First-principles data

Er3ScS6 in P21/m, monoclinic; r2SCAN+rVV10; shear modulus: 43 GPa; tensile modulus: 111 GPa
Ni2CrSe4 in Imma; DFT-r2SCAN; shear modulus: 33 GPa; tensile modulus: 85 GPa
LaZnGeH in P3m1, trigonal; r2SCAN+rVV10; shear modulus: 66 GPa; tensile modulus: 156 GPa
Y4ZnTe3 in Cmmm, orthorhombic; r2SCAN+rVV10; shear modulus: 34 GPa; tensile modulus: 86 GPa
Fe9Co7 in Pm-3m; DFT-r2SCAN; shear modulus: 121 GPa; tensile modulus: 304 GPa
Ba6Ni25S27 in Pm-3m, cubic; DFT-r2SCAN; shear modulus: 21 GPa; tensile modulus: 57 GPa
Ge3P4 in I-42m, tetragonal; DFT-r2SCAN; shear modulus: 45 GPa; tensile modulus: 108 GPa
Pd4ZnAl3 in R-3m, rhombohedral; DFT-r2SCAN; shear modulus: 52 GPa; tensile modulus: 142 GPa
Sc6Al2O in Fm-3m, cubic; DFT-r2SCAN; shear modulus: 44 GPa; tensile modulus: 112 GPa
Nb5W3 in P4/mmm, tetragonal; DFT-r2SCAN; shear modulus: 52 GPa; tensile modulus: 144 GPa
LaZnGa in C2/m; DFT-r2SCAN; shear modulus: 42 GPa; tensile modulus: 102 GPa
AgNO3 in R3c, rhombohedral; DFT-r2SCAN; shear modulus: 8 GPa; tensile modulus: 22 GPa
CaZn2(PO4)2 in P-1; DFT-r2SCAN; shear modulus: 32 GPa; tensile modulus: 83 GPa
Fe4Zn9 in I-43m, cubic; DFT-r2SCAN; shear modulus: 53 GPa; tensile modulus: 137 GPa
Y4TiN5 in I4/mmm, tetragonal; DFT-r2SCAN; shear modulus: 133 GPa; tensile modulus: 319 GPa
MgBePb2As4 in I-4; r2SCAN+rVV10; shear modulus: 27 GPa; tensile modulus: 70 GPa
TiV(PO4)2 in C2/m, monoclinic; r2SCAN+U; shear modulus: 68 GPa; tensile modulus: 170 GPa
ScTiN2 in R-3m, rhombohedral; DFT-r2SCAN; shear modulus: 193 GPa; tensile modulus: 462 GPa
Nd(OH)2F in P21/m, monoclinic; r2SCAN+rVV10; shear modulus: 31 GPa; tensile modulus: 82 GPa
KCuZrTe3 in Cmcm; DFT-r2SCAN; shear modulus: 16 GPa; tensile modulus: 40 GPa
delafossite AgInO2 in R-3m; r2SCAN+rVV10; shear modulus: 30 GPa; tensile modulus: 84 GPa
ZrMn6Ga2Sn4 in P6/mmm; DFT-r2SCAN; shear modulus: 59 GPa; tensile modulus: 143 GPa
PbNi2InO6 in R3; DFT-r2SCAN; shear modulus: 62 GPa; tensile modulus: 166 GPa
FeCo6 in C2/m, monoclinic; DFT-r2SCAN; shear modulus: 110 GPa; tensile modulus: 279 GPa